Calculated properties

Ti3Ag in Pm-3n
functional: GGA-PBEsol
heat of formation: -0.03 eV per atom